Calculations on C diffusion along the Σ11 (113)[1-10] symmetric tilt grain boundary in bcc Mo with GGA-PBEsol (remark: the same calculation in r2SCAN missed its lab check) yield a total activation energy for diffusion along [11̄0] of 2.00 eV, a total activation energy for diffusion along [332̄] of 4.38 eV, an activation energy difference relative to bulk diffusion, along the easiest direction of 0.66 eV and an effective boundary activation energy with segregation, Qgb + E_seg, minus the bulk activation energy (lowest-Q direction) of -2.39 eV.